[HISS] Mo2Pb3Sb (Fmm2): volume = 21.5 Å³/atom